Computed values

At the r2SCAN meta-GGA level, CrTa₃Se₆ [No. 182] shows a Cr 3d orbital occupancy per atom of 4.8, an occupied Cr 3d band center relative to the Fermi level of -2.77 eV, a Ta 5d orbital occupancy per atom of 4.0, an occupied Ta 5d band center relative to the Fermi level of -3.16 eV, a Se 4p orbital occupancy per atom of 4.4 and an occupied Se 4p band center relative to the Fermi level of -4.20 eV.
According to r2SCAN meta-GGA, SrIrF₆ [No. 148] has a volume magnetization μ0M of 0.091 T.
At the r2SCAN meta-GGA level, Ca₆AgAl [No. 139] shows a R(450 nm) of 43 %, a R(550 nm) of 68 %, a R(633 nm) of 76 % and a R(650 nm) of 77 %.
At the r2SCAN meta-GGA level, CrHfN [No. 129] shows a net spin moment of 0.00 μ_B/atom.
At the r2SCAN meta-GGA level, Ti₂TaSi₂ [No. 127] shows a ΔEf of -0.79 eV per atom.
At the r²SCAN+rVV10 level, BaYAu₂Sb₂ [No. 164] shows a ⟨q_Bader⟩(Ba) of 1.30 e, a ⟨q_Bader⟩(Y) of 1.78 e, a ⟨q_Bader⟩(Au) of -1.07 e and a ⟨q_Bader⟩(Sb) of -0.47 e.
At the r²SCAN+U level, BaBi₂CoO₂(PO₄)₂ [No. 14] shows a Co quadrupolar coupling constant CQ (absolute value) of 100 MHz and a max. NQR freq. (Co) of 21.3 MHz.
According to r²SCAN+rVV10, Na4RaSb2 [R-3m] has an electron effective mass in the ab plane of 0.16 m₀ and an effective electron mass in the c direction of 0.11 m₀.
At the r2SCAN meta-GGA level, TaMoFe₄ [No. 216] shows an imaginary dielectric function ε2 (interband only) at 0.5 eV of 81, an imaginary dielectric function ε2 (interband only) at 0.75 eV of 82, an imaginary dielectric function ε2 (interband only) at 1 eV of 61, an imaginary dielectric function ε2 (interband only) at 1.25 eV of 42, an imaginary dielectric function ε2 (interband only) at 1.5 eV of 32 and an imaginary dielectric function ε2 (interband only) at 2 eV of 32.
At the r2SCAN meta-GGA level, SrNbO₂N [No. 46] shows a band gap pressure coefficient of -47.8 meV/GPa, a calculated V(dE_g/dV) of 6.29 eV, a calculated volume deformation potential of the minimum direct band gap of 5.73 eV and a bulk modulus (K) of 132 GPa.
At the r2SCAN meta-GGA level, CaCoIr [No. 74] shows a calculated band gap including spin-orbit coupling of 0.00 eV.
According to r2SCAN meta-GGA, LuIn₂Sn [No. 123] has an imaginary dielectric function ε2 (interband only) at 0.5 eV of 97, an imaginary dielectric function ε2 (interband only) at 0.75 eV of 71, an imaginary dielectric function ε2 (interband only) at 1 eV of 40, an imaginary dielectric function ε2 (interband only) at 1.25 eV of 28, an imaginary dielectric function ε2 (interband only) at 1.5 eV of 25 and an imaginary dielectric function ε2 (interband only) at 2 eV of 25.
According to r2SCAN meta-GGA, 155Gd Mössbauer spectroscopy of GdCrOS₂ [No. 12] has a Gd Mössbauer isomer shift with respect to a source in SmPd₃ of 0.56 mm/s, a Gd quadrupole coupling constant of 8.24 mm/s, a zz component of the Gd electric-field-gradient tensor in its principal axis system of 18.7 ×10²¹ V/m² and an EFG asymmetry parameter η at the Gd site of 0.25.
At the r2SCAN meta-GGA level, Ba3Ag4Ge4 [Immm] shows a shear modulus of 25.3 GPa, a modulus of elasticity of 65.2 GPa, a Poisson's ratio of 0.29, a density of 6.57 g/cm^3, a bulk modulus (K) of 51.4 GPa and a universal elastic anisotropy index of 0.09.
According to r2SCAN meta-GGA, FeB-type YNi [No. 62] has a zz component of the Y electric-field-gradient tensor in its principal axis system of -5.06 ×10²¹ V/m², an EFG asymmetry parameter η at the Y site of 0.59, a zz component of the Ni electric-field-gradient tensor in its principal axis system of 3.00 ×10²¹ V/m², an EFG asymmetry parameter η at the Ni site of 0.58, a Ni quadrupolar coupling constant CQ (absolute value) of 11.7 MHz and a max. NQR freq. (Ni) of 6.19 MHz.
According to HSE06 hybrid DFT, NaLiGa₂Cl₈ [No. 119] has a calculated direct band gap of 5.71 eV and a calculated band gap including spin-orbit coupling of 5.67 eV.
According to r²SCAN+rVV10, CsAl(NH2)4 [P4/n] has a shortest N–H distance of 1.01 angstrom, a shortest Al–N distance of 1.85 angstrom and a shortest Cs–N distance of 3.36 angstrom.
At the r2SCAN meta-GGA level, Ba₃Pt₈Sn [No. 160] shows a volume of 20.8 A^3/atom.
At the r²SCAN+U level, Cs₂UOCl₅ [No. 107] shows a uranium site moment of 0.79 μB and an oxygen site moment of -0.06 μB.
At the r²SCAN+rVV10 level, C12H16B2CaO6 [P-1] shows a calculated E_gap of 4.40 eV.
According to r2SCAN meta-GGA, Sc2NpO6 [P42/mnm] has a net spin moment of 0.00 μ_B/atom.
According to r2SCAN meta-GGA, dehydrated natrolite (Na₂Al₂Si₃O₁₀) [No. 5] has a ΔEf of -2.95 eV per atom. In experiments on Na2Al2Si3O10 (phase not stated), the formation enthalpy is -1242 kcal/mol (298 K).
At the r2SCAN meta-GGA level, Ca₂Rh₃Al₉ [No. 15] shows a zz component of the Ca electric-field-gradient tensor in its principal axis system of -0.60 ×10²¹ V/m², an EFG asymmetry parameter η at the Ca site of 0.58, a Ca quadrupolar coupling constant CQ (absolute value) of 0.592 MHz and a max. NQR freq. (Ca) of 0.122 MHz.
According to r2SCAN meta-GGA, Sr₂Ag₃Ga [No. 25] has a ⟨q_Bader⟩(Sr) of 1.39 e, a ⟨q_Bader⟩(Ag) of -0.76 e and a ⟨q_Bader⟩(Ga) of -0.51 e.